## HfSeS (P3m1), 3 + 3 superlattice
PET-OMAD-S+D3(BJ) (machine-learned potential) results
V/N: 21.3 A^3/atom